ωB97X-D3(BJ) gives the reactant complex of the gas-phase silylation GaF3 + SiHCl3 → Ga(SiCl3)F2 + HF (singlet) a d(Ga–F) for the bond broken by the reaction of 1.76 Å, a Mayer bond order of the reaction's scissile Ga–F bond of 0.92, a d(H–Si) for the bond broken by the reaction of 1.46 Å, a Mayer bond order of the reaction's scissile H–Si bond of 0.95, a Ga-Si bond distance (bond that forms during the reaction) of 3.46 Å and a Ga–Si Mayer BO (bond made in the reaction) of 0.00.
ωB97X-D3(BJ) gives the product-side complex on the gas-phase ligand-exchange pathway from InF3 + Ga(CH3)3 to In(CH3)F2 + Ga(CH3)2F (2S+1 = 1) a Ga-F bond distance (bond that forms during the reaction) of 1.97 Å and a Ga–F Mayer BO (bond made in the reaction) of 0.46.